Calculated properties

Y₆Pt₁₃Ga₄ in Im3̄m, (211) surface plane, top layer a half layer of Pt, then 2 Y by r2SCAN -> work function 3.6 eV
HoPdGa in Pnma, (100) surface, ending in half a plane of Ho over Ga by r2SCAN -> work function 3.5 eV
ThRhGa in P6̄2m, (101̄0) surface plane, top layer Th, then Rh by r2SCAN -> work function 2.9 eV
Ba₄LaO₅ in I4, (101) surface plane, top layer a half layer of O, then Ba and O by r2SCAN -> work function 2.3 eV
ordered Hf₀.₅Zr₀.₅Zn₃ in P6̄m2, (101̄1) surface plane, top layer 2 Zn, then 2 Zn and HfZn by r2SCAN -> work function 4.2 eV
Mg₂TiIr₅B₂ in P4/mbm, (210) surface plane, top layer Mg, then Mg and TiIr₃ by r2SCAN -> work function 4.1 eV
Zr₂Cr₃Mn in C2/m, (001) surface plane, top layer a half layer of Mn, then Zr by r2SCAN -> work function 3.1 eV
LaRu2P2 in I4/mmm, (001) surface, ending in La over P by r2SCAN -> work function 2.7 eV
LaPdP in P6₃/mmc, (101̄2) surface plane, top layer PdP, then 2 La by r2SCAN -> work function 3.0 eV
BaNiCuAs2 in I-4m2, (101) surface, ending in half a plane of Ba over Cu by r2SCAN -> work function 2.4 eV
Ni3Cu in P-6m2, (0001) surface, ending in Ni over Ni and Ni by r2SCAN -> work function 4.9 eV
CrNiAs₂ in Pnnm, (100) surface plane, top layer As, then CrNi, As, As, CrNi, As, As, CrNi, As and As by r2SCAN -> work function 4.9 eV